ωB97M-V//ωB97X-D3(BJ) run on the gas-phase dissociation GeMe3(CF3)⁺ → GeMe3 + CF3⁺ (remark: not checked against measurements) finished: fragmentation energy at 0 K = 3.07 eV
ωB97M-V//ωB97X-D3(BJ) run on gas-phase dissociation SnMeBr2⁺ → SnBr2⁺ + CH3 (remark: not checked against measurements) finished: fragmentation energy at 0 K = 2.94 eV